Simulation summary

Formula; Space group; System; Method; Electron affinity [eV]
barium tungsten oxide; I41/amd; (110) slab, 5.7-Å-thick slab; HSE06@PBE; 2.0